Calculations on a (0 1 0)-oriented surface of InSe (indium monoselenide) (space group #58) (22.1 Å thick film) with WC (remark: doubtful: it includes the strain energy of another functional's geometry) yield a specific surface energy of 0.60 J m⁻². With PET-OMat-S (machine-learned potential), we obtain for a (11-20)-oriented surface of VBC (space group #187) (4.1 Å thick film) a specific surface energy of 2.05 J m⁻². Calculations on a (1 0 0)-oriented surface of η2-AlCu (space group #12) (15.9 Å thick film) with r2SCAN meta-GGA yield a specific surface energy of 1.71 J m⁻². Calculations on a (1 1 0)-oriented surface of ordered Sn0.5Si0.5O2 (space group #141) (7.0 Å thick film) with MACE-MPA-0 (machine-learned potential) yield a specific surface energy of 0.98 J m⁻². Calculations on a (1 0 0)-oriented surface of orthorhombic platinum silicide (8.4 Å thick film) with DFT (PBE) yield a specific surface energy of 1.58 J m⁻². Calculations on a (0 1 0)-oriented surface of Pt2NiCd (space group #12) (8.3 Å thick film) with r2SCAN meta-GGA (remark: doubtful: it includes the strain energy of another functional's geometry) yield a specific surface energy of 1.75 J m⁻². With DFT (PBE), we obtain for a (0 0 1)-oriented surface of WCr2Si6 (space group #21) (19.2 Å thick film) (remark: doubtful: it includes the strain energy of another functional's geometry) a specific surface energy of 1.82 J m⁻². Calculations on a (0 0 1)-oriented surface of rock-salt rubidium chloride (10.0 Å thick film) with MACE-MPA-0 (machine-learned potential) yield a specific surface energy of 0.13 J m⁻².